{"compound": "Fe3TiV2P6O24", "space_group": "P1", "method": "r²SCAN+U", "volume [Å³/atom]": 12.0}
{"compound": "Ba2TaO5", "space_group": "Pnma", "method": "r²SCAN", "mean electron mass [m_e]": 5.00}